First-principles data

Task: estimate the r2SCAN result for Mg3 Pd1 Rh2 (space group Cmmm, #65).
Answer: ε′(633 nm) -6.8 and imaginary permittivity ε″ at 633 nm 18